DFT results

bare c-TaN(100) (distorted), tricarbonyl(cycloheptatriene)molybdenum adsorbed, A = 1.54 nm² per cell | r²SCAN+rVV10 (remark: a structure isn't fully relaxed; its electronic state is in doubt; the adsorbed molecule has a nearly broken bond; the ideal slab's distortion is peculiar to this cell) | shortest distance from the molecule's O to the surface's Ta: 2.07 Å | shortest distance from the molecule's C to the surface's Ta: 2.23 Å | elongation of the molecule's most stretched Mo-C bond on adsorption: 29 % | net Bader charge of the adsorbed molecule: -1.98 e